Simulation summary

We ran r2SCAN+U on a hydrogen interstitial in rock-salt manganese(II) oxide (Fm-3m) and found that its binding energy E_b of one inserted H atom is -2.07 eV, its partial atomic volume of a single added H atom is 8.9 Å^3 and its change in the cell's net magnetic moment due to a single hydrogen interstitial is 1 μB.

We ran r2SCAN meta-GGA on interstitial H in Pd13Si2 (P-1) and found that its binding energy E_b of one inserted H atom is 0.24 eV, its partial atomic volume of a single added H atom is 3.1 Å^3 and its change in the cell's net magnetic moment due to a single hydrogen interstitial is 0.00 μB.

We ran DFT (PBEsol) on a hydrogen interstitial in half-Heusler titanium cobalt antimonide and found that its binding energy E_b of one inserted H atom is -1.05 eV, its partial atomic volume of a single added H atom is 3.1 Å^3 and its change in the cell's net magnetic moment due to a single hydrogen interstitial is 0.00 μB.

When a hydrogen interstitial in Be2CuPt (P4/mmm) is calculated with r2SCAN meta-GGA (remark: in a cell of 16 atoms), the binding energy E_b of one inserted H atom is -0.68 eV and the partial atomic volume of a single added H atom is 2.7 Å^3.

We ran r2SCAN meta-GGA on a hydrogen interstitial in AsNi3Si4Zn (C2/c) and found that its binding energy E_b of one inserted H atom is -0.95 eV, its partial atomic volume of a single added H atom is 5.4 Å^3 and its change in the cell's net magnetic moment due to a single hydrogen interstitial is 0.00 μB.

We ran r2SCAN meta-GGA on a hydrogen interstitial in Re2Si3 (I4/mmm) and found that its binding energy E_b of one inserted H atom is -1.05 eV, its partial atomic volume of a single added H atom is 4.4 Å^3 and its change in the cell's net magnetic moment due to a single hydrogen interstitial is 0.00 μB.

When a hydrogen interstitial in PdTbTh (P42/mcm) is calculated with r2SCAN meta-GGA (remark: 4f moments left out), the binding energy E_b of one inserted H atom is 0.90 eV, the partial atomic volume of a single added H atom is 2.3 Å^3 and the change in the cell's net magnetic moment due to a single hydrogen interstitial is -1.2 μB.

We ran r2SCAN meta-GGA on a hydrogen interstitial in half-Heusler CoSnTa (F-43m) and found that its binding energy E_b of one inserted H atom is -1.14 eV, its partial atomic volume of a single added H atom is 2.9 Å^3 and its change in the cell's net magnetic moment due to a single hydrogen interstitial is 0.00 μB.